crystal, symmetry, functional, remark, formation energy per atom [eV/atom]
AlNb₂Ru₃, P4/mmm, PET-OMat-S (machine-learned potential), -, -0.43
AuBi₃Cu, P2₁/m, PET-OMat-S (machine-learned potential), -, 0.06
Br₆Li₃Lu, R3, rSCAN, doubtful: it includes the strain energy of another functional's geometry, -1.97
CsAgSi2, P42/mmc, AM05, doubtful: it relaxed to a cell whose proportions differ from the given one's by over 8%, 0.54
ordered ZnSn₀.₇₅Ge₀.₂₅N₂, P1, DFT-HSE06, -, -0.04
C₆NbTi₅, P3̄m1, MS-B86bl, doubtful: it includes the strain energy of another functional's geometry, -0.87
Ca3Ag2Ga, P4/mmm, AM05, -, -0.32
AgCaTe₃Y, Cmcm, DFT-PBEsol, -, -1.15
CsMgAgSe2, Cmme, vdW-DF-cx, -, -0.97
Zr2AgCu, P4/mmm, AM05, -, -0.06
As₂C₂HfW₃, P3m1, vdW-DF3-opt1, doubtful: it includes the strain energy of another functional's geometry, -0.20
ordered MgAl₁.₅Ga₀.₅O₄, Cm, WC, doubtful: it includes the strain energy of another functional's geometry, -2.81